{"compound": "WMo", "space_group": "Cmmm, #65", "method": "r2SCAN+DMFT at 600 K with a fixed double counting, paramagnetic", "paramagnetic DMFT band gap [eV]": 0.0, "DMFT mass renormalization": 1.05, "γ per formula unit (DMFT) [mJ/(mol K²)]": 2.3, "equal-time local moment from DMFT [μB]": 1.71, "long-lived local magnetic moment (DMFT) [μB]": 0.02}